{"formula": "Ti2Ni2GeSi3", "sg": "No. 6", "xc": "SevenNet-l3i5 (machine-learned potential)", "remark": "doubtful: it relaxed to a cell whose proportions differ from the given one's by over 8%", "mean atomic volume [Å3/atom]": 14.3}